Calculated properties

crystal & symmetry & case & theory & remark & result \\
\hline
quartz (SiO₂) & P3₂21 & P substituting for Si (P_Si), charge 0, spin 1/2, about C2 symmetry, nucleus: O with 2 Si at 1.61 to 1.62 Å, 4.09 Å from the atom with the most spin, mean of 2 alike & r²SCAN on HSE06 geometries & this charge is never the stable one; in a test radical the isotropic part was over 25% off the all-electron value & isotropic ¹⁷O hyperfine coupling a -6.03 MHz; axial ¹⁷O hyperfine coupling b (A∥ = a + 2b) -1.95 MHz \\
monoclinic HfO₂ & - & La substituting for Hf next to an interstitial H atom (La_Hf–Hᵢ), charge -1, spin 1/2, about C1 symmetry, nucleus: O with 4 Hf at 2.12 to 2.22 Å, 2.15 Å from the atom with the most spin & DD-PBE0 on HSE06 geometries & this charge is never the stable one & isotropic ¹⁷O hyperfine coupling a -2.20 MHz; axial ¹⁷O hyperfine coupling b (A∥ = a + 2b) -3.32 MHz; quadrupole coupling eQVzz/h of ¹⁷O -0.96 MHz; net spin on the atom (in its Voronoi cell) 0.048 electrons \\
rutile TiO₂ & - & Ti vacancy defect (Vac_Ti), charge -3, spin 1/2, about C1 symmetry, nucleus: O with 3 Ti at 1.89 to 2.06 Å, 2.83 Å from the atom with the most spin & HSE06 & this charge is never the stable one & isotropic ¹⁷O hyperfine coupling a -4.03 MHz; axial ¹⁷O hyperfine coupling b (A∥ = a + 2b) -3.92 MHz; quadrupole coupling eQVzz/h of ¹⁷O 1.79 MHz; field-gradient asymmetry η 0.76; net spin on the atom (in its Voronoi cell) 0.021 electrons; net s spin on the atom (in its PAW sphere) 0.001 electrons \\
sapphire (Al₂O₃) & - & Mg substituting for Al next to an interstitial H atom (Mg_Al–Hᵢ), charge -1, spin 1/2, about C3 symmetry, nucleus: O with 3 Al at 1.82 to 1.91 Å and 1 Mg at 1.99 Å, 2.1 Å from the atom with the most spin, mean of 3 alike & PBEsol on HSE06 geometries & this charge is never the stable one & isotropic ¹⁷O hyperfine coupling a -30.6 MHz; axial ¹⁷O hyperfine coupling b (A∥ = a + 2b) -8.50 MHz; net spin on the atom (in its Voronoi cell) 0.049 electrons \\